DFT results

Q: What does DFT (r2SCAN) give for ordered Ta0.75Nb0.25 (Cmcm)?
A: The ΔHf is 0.00 eV atom⁻¹.

Task: estimate the SevenNet-0 (machine-learned potential) result for Sr2ZrSnO6 (C2/m).
Answer: Hill shear modulus 72.92 GPa, E_VRH 187.6 GPa, Poisson's ratio (Voigt–Reuss–Hill average) 0.287, longitudinal sound speed in the polycrystalline material 6.555 km/s, polycrystalline shear wave velocity 3.585 km/s and θD^el 492.9 K

Q: What does DFT-PBEsol give for WO3 (P-421m) (+4.5% shear strain between [110] and [001])?
A: The E_strained − E_unstrained is 5.424 meV atom⁻¹ and the shear stress is 2.753 GPa.

Task: estimate the DFT-PBEsol result for KBiSTe (R3m) (R3m order with 50% unlike pairs).
Answer: ΔHf -0.68 eV atom⁻¹

Q: What does MACE-MPA-0 (machine-learned potential) give for MgMn2SnO6 (R3)?
A: The lowest ω_opt(Γ) (< 0 if imaginary) is 147.4 1/cm.

Q: What does r2SCAN+D3(BJ) give for C2ClNO (P-1)?
A: The electron band mass is 3.20 m₀.

Task: estimate the PET-MAD-S 1.6 (machine-learned potential) result for rock-salt GaN.
Answer: bulk modulus 255 GPa
Experimentally, it has a bulk modulus of 208 GPa (NaCl type, high-pressure phase, equation-of-state fit, high-pressure X-ray diffraction).

Q: What does DFT-PBEsol give for MnSe (P63/mmc) (remark: not the ground state)?
A: The DOS near EF (about ±0.2 eV) is 0.800 states/eV per atom, the mean Fermi speed is 3.813 10⁵ m/s, the spin polarization near the Fermi level is -8.60 %, the Hill shear modulus is 31.95 GPa, the E_VRH is 78.53 GPa and the second-order elastic constant C11 is 89.04 GPa.

Q: What does DFT (r2SCAN) give for CsB3S5 (P1)?
A: The ΔHf is -0.78 eV atom⁻¹.

Task: estimate the MACE-MPA-0 (machine-learned potential) result for WMnFeGa (P4222) (at 15 GPa).
Answer: volume per atom 12.2 Å3/atom

Q: What does MACE-MPA-0 (machine-learned potential) give for ordered Hf0.75Ti0.25P (P-6m2)?
A: The ΔHf is -1.25 eV atom⁻¹.

Task: estimate the hybrid DFT (HSE06) result for Hf5FeZn4 (P4/mmm).
Answer: DOS near EF (about ±0.2 eV) 0.272 states/eV per atom, spin polarization near the Fermi level 5.29 % and largest on-site spin moment 1.913 μB